Computed values

With r2SCAN+rVV10, we obtain for Sc2AuAl3 [Pmm2, #25] a mean atomic volume of 18 Å3/atom.